| compound | space group | system | method | remark | result |
|---|---|---|---|---|---|
| SnNi8 | I4/mmm, #139 | under biaxial strain of +1.5% in the (001) plane | HSE06 hybrid DFT | doubtful: it relaxed to a cell whose proportions differ from the given one's by over 8% | calculated band gap 0.00 eV |
| ordered Sr0.5Ca0.5PtGeSi2 | Amm2, #38 | - | HSE06 hybrid DFT | - | longitudinal speed of sound in a polycrystal 4.908 km/s; transverse speed of sound in a polycrystal 2.626 km/s; elastic Debye temperature 328.9 K |
| CrB4 | Immm, #71 | [100] axis strained uniaxially by +1.6% | DFT-LDA | - | density of states within about 0.2 eV of the Fermi level 0.115 states/eV per atom; energy relative to the unstrained cell 2.550 meV/atom; uniaxial stress, positive in tension 7.195 GPa |
| SnGe4C | I-4m2, #119 | - | r2SCAN meta-GGA | doubtful: the average over energy may be far from the value at the Fermi level itself, and can even change the other way | density of states within about 0.2 eV of the Fermi level 0.166 states/eV per atom |
| In2GeBi2 | C2/m, #12 | - | DFT (PBEsol) | doubtful | density of states within about 0.2 eV of the Fermi level 0.363 states/eV per atom |
| ordered Sn0.5Ge2.5Pb2 | R3m, #160 | - | DFT (PBEsol) | - | volume 31.0 Å³/atom |
| SrMg5 | P6/mmm | - | HSE06 hybrid DFT | - | density of states within about 0.2 eV of the Fermi level 0.543 states/eV per atom; shear modulus (Hill average) 17.97 GPa; Young's modulus (Hill average) 44.90 GPa; elastic constant C11 47.05 GPa; elastic constant C12 23.43 GPa; elastic constant C13 15.46 GPa |
| PbBrI | R-3m | +1% biaxial strain in the (0001) plane | rVV10 | without LO-TO splitting | highest zone-center phonon 127 cm-1 |